First-principles data

GGA-PBEsol run on cubic BaCa2Mg (space group Fm-3m, #225) finished: intraband plasma frequency ωp (isotropic average) = 2.327 eV, product of resistivity and electron mean free path, averaged over directions = 39.45 10⁻¹⁶ Ω m², Poisson's ratio from the Hill-averaged bulk and shear moduli = 0.217, longitudinal sound velocity vl (polycrystalline) = 3.524 km/s, transverse elastic wave velocity in the polycrystal = 2.118 km/s, θD from the mean sound velocity = 209.6 K